DFT results

r2SCAN run on Zr2V2Cu3AgGa8 (Fmm2) finished: average distance from Ag to its 12 nearest neighbors = 2.722 angstrom
r2SCAN run on SrPdIn(10-10) surface (P-62m, #189), 6.5 Å film (remark: doubtful) finished: electronic density of states near the Fermi level (within about 0.2 eV) = 0.396 states/eV per atom
HSE06 run on CoPt3Cu2 (Pmm2), (110) surface, 4.3 Å film finished: electronic density of states near the Fermi level (within about 0.2 eV) = 0.327 states/eV per atom, maximum atom-resolved spin moment = 2.463 μ_B
r2SCAN+rVV10 run on TaIr (I4_1/amd, #141), titanium replacing tantalum (Ti_Ta), 1 in 18 finished: substitution energy = -0.58 eV
r2SCAN run on V3Mn2Al2 (R-3m, #166) (remark: doubtful) finished: a-axis length = 4.222 angstrom, lattice constant c = 18.35 angstrom
SCAN+rVV10 run on GaBNP, sheet finished: E_vac − E_CBM = 3.95 eV
LDA run on Sn2GeTe4 (P-1, #2), antimony replacing tin (Sb_Sn), 1 in 10 (remark: doubtful: it includes the strain energy of another functional's geometry) finished: substitution energy = 0.27 eV
HSE06 run on NaO4I (C2/c) finished: calculated E_g^dir = 3.890 eV
r2SCAN run on InPO4 (I4_1/amd, #141), germanium replacing indium (Ge_In), 1 in 6 finished: a-axis length = 6.719 angstrom, lattice constant c = 5.879 angstrom, mean dopant–neighbour distance over the 8 closest atoms = 2.280 angstrom, ΔV/V (per-atom volumes) = 0.494 %
PBEsol run on Gd2Ti2O7 (Fd-3m), Eu substituting for Gd, 1 in 8 finished: a-axis length = 10.13 angstrom, mean dopant–neighbour distance over the 2 closest atoms = 2.206 angstrom, ΔV/V (per-atom volumes) = 0.144 %
AM05 run on RbKLi2Se2 (P4mm, no. 99), neutral antisite potassium on the rubidium sublattice, 48-atom supercell, referenced to the pure elements (remark: doubtful: it includes the strain energy of another functional's geometry) finished: formation energy = -0.08 eV
r2SCAN run on GaAl4N5(0 0 1) surface (Immm, #71), 7.2 Å film finished: VBM depth below vacuum = 4.65 eV
PET-OMat-S (machine-learned potential) run on Hf2CrIn (P4/mmm) finished: G_H = 35.57 GPa, modulus of elasticity (Hill average) = 96.03 GPa, single-crystal elastic constant C11 = 180.8 GPa, single-crystal elastic constant C12 = 77.12 GPa, single-crystal elastic constant C13 = 96.60 GPa, single-crystal elastic constant C33 = 102.3 GPa
PBEsol+D3(BJ) run on K2MgGeSe4(1 0 0) surface (I-42m, #121), 11.9 Å film finished: E_vac − E_CBM = 3.64 eV
BEEF-vdW run on cinnabar-type HgO, manganese replacing mercury (Mn_Hg), 1 in 12 (remark: doubtful: it includes the strain energy of another functional's geometry) finished: substitution energy = -2.27 eV
LDA run on ZrTiZnGa (I-4m2), (100) surface, 6.2 Å film (remark: doubtful: it includes the strain energy of another functional's geometry) finished: surface energy = 2.09 J/m2